Calculated properties

According to PBE+D3, a neutral Zn vacancy (next to 3 S and 1 Se) in Zn2SSe (space group R3m) (28-atom cell, from the pure elements) (remark: doubtful: it includes the strain energy of another functional's geometry) has a formation energy of 3.59 eV.
According to RPBE, a neutral Na vacancy (next to 1 Br and 5 Cl) in Na6Cl5Br (space group C2/m) (36-atom cell, from the pure elements) (remark: doubtful: it includes the strain energy of another functional's geometry) has a formation energy of 4.48 eV.
At the MACE-MPA-0 (machine-learned potential) level, a neutral indium vacancy (VIn) (next to 3 Pb) in Sr2In2GaPb (space group P3m1) (relative to the pure elements, supercell of 24 atoms) shows a formation energy of 0.39 eV.
According to LDA, a neutral oxygen vacancy (VO) (3-fold site) in Ag2O3 (space group Fdd2) (supercell of 30 atoms, under silver-rich conditions) (remark: doubtful: it includes the strain energy of another functional's geometry) has a formation energy of 1.40 eV.
According to PBE, a neutral hydrogen interstitial (H_{i}) in fcc Zr (relative to the pure elements, supercell of 27 atoms) (remark: doubtful: it includes the strain energy of another functional's geometry) has a formation energy of -0.70 eV.
At the PBEsol level, a neutral tellurium-on-palladium antisite defect (TePd) in PdTe2 (space group P-3m1) (supercell of 27 atoms, under palladium-rich conditions) shows a formation energy of 2.34 eV.
At the PBEsol level, a neutral tellurium-on-sulfur antisite defect (TeS) (site 1 of 2) in Cd2STe (space group R3m) (relative to the pure elements, supercell of 32 atoms) shows a formation energy of 0.45 eV.
At the r2SCAN level, a neutral nickel vacancy (VNi) in beta-NiAl (supercell of 32 atoms, under nickel-rich conditions) shows a formation energy of 1.17 eV.
At the r2SCAN level, a neutral W vacancy (site 1 of 2) in MgZnW2O8 (space group P2) (24-atom cell, from the pure elements) (remark: doubtful: it includes the strain energy of another functional's geometry) shows a formation energy of 17.50 eV.
At the PBEsol level, a neutral Ti-on-Al antisite in Ti2CuAl (space group Cmmm) (32-atom cell, from the pure elements) shows a formation energy of 1.06 eV.
At the PBE level, a neutral aluminum-on-indium antisite defect (AlIn) in ScInAl2O6 (space group R3) (relative to the pure elements, supercell of 40 atoms) (remark: doubtful: it includes the strain energy of another functional's geometry) shows a formation energy of -3.39 eV.
At the PBE level, a neutral hydrogen interstitial (H_{i}) in PtSSe (space group P3m1) (relative to the pure elements, supercell of 24 atoms) (remark: doubtful: it includes the strain energy of another functional's geometry) shows a formation energy of 0.84 eV.
According to PBEsol, a neutral silicon vacancy (VSi) in GeSi3 (space group R-3) (supercell of 32 atoms, under germanium-rich conditions) (remark: doubtful: it includes the strain energy of another functional's geometry) has a formation energy of 1.79 eV.
According to PET-OMAD-S (machine-learned potential), a neutral Cu interstitial in CdSnF6 (space group R-3) (32-atom cell, from the pure elements) has a formation energy of 1.71 eV.
According to PBE+D4, a neutral As-on-Al antisite (site 1 of 8) in Al8P3As5 (space group Cm) (32-atom cell, from the pure elements) (remark: doubtful: it includes the strain energy of another functional's geometry) has a formation energy of 2.24 eV.
At the revPBE level, a neutral sulfur-on-tungsten antisite defect (SW) (next to 5 S and 1 Se) in a sheet of W2MoS5Se (relative to the pure elements, supercell of 27 atoms) (remark: doubtful: it includes the strain energy of another functional's geometry) shows a formation energy of 5.86 eV.
According to MACE-MPA-0 (machine-learned potential), a neutral N vacancy (site 4 of 6) in Ga5AlN6 (space group P3m1) (48-atom cell, from the pure elements) has a formation energy of 3.47 eV.
According to LDA, a neutral C interstitial in rock-salt InN (space group Fm-3m) (32-atom cell, N-rich) (remark: doubtful: it includes the strain energy of another functional's geometry) has a formation energy of 3.87 eV.
At the revPBE level, a neutral Si-on-Ge antisite (6-fold site) in SnGe4SiN8 (space group C2/m) (28-atom cell, from the pure elements) (remark: doubtful: it includes the strain energy of another functional's geometry) shows a formation energy of -2.26 eV.
At the PET-OMat-S (machine-learned potential) level, a neutral B vacancy (site 1 of 3) in YB4 (space group P4/mbm) (40-atom cell, Y-rich) shows a formation energy of 1.71 eV.
According to PET-OMat-S (machine-learned potential), a neutral hydrogen interstitial (H_{i}) in Mg4AlNbO8 (space group I-4) (relative to the pure elements, supercell of 28 atoms) has a formation energy of 0.49 eV.
At the SevenNet-0 (machine-learned potential) level, a neutral phosphorus vacancy (VP) (next to 1 Ga and 3 In) in InGaP2 (space group Pmn2_1) (biaxially strained by -2.25% in the (001) plane, supercell of 32 atoms, pure-element chemical potentials) shows a formation energy of 1.41 eV.
At the MACE-MPA-0 (machine-learned potential) level, a neutral Si vacancy in fluorite-type CoSi2 (space group Fm-3m) (24-atom cell, Co-rich) shows a formation energy of 1.50 eV.
According to PET-OMat-S (machine-learned potential), a neutral chlorine-on-bromine antisite defect (ClBr) in K2BrCl (space group P4/mmm) (relative to the pure elements, supercell of 32 atoms) has a formation energy of -0.47 eV.